Calculated properties

formula & symmetry & theory & result & measured \\
\hline
rutile-type F$_{2}$Ni & - & HSE06 & computed lowest direct band-gap energy E$_{dir}$ 5.957 eV; maximum site-projected spin moment 1.766 Bohr magnetons & band gap 9.0 eV, ordered moment 2 μB (tetragonal, for Ni, 23 K) \\
indium gallium aluminum arsenide InGaAlAs$_{3}$ & P3m1, no. 156 & GW (G0W0@PBE) & computed lowest direct band-gap energy E$_{dir}$ 0.628 eV & - \\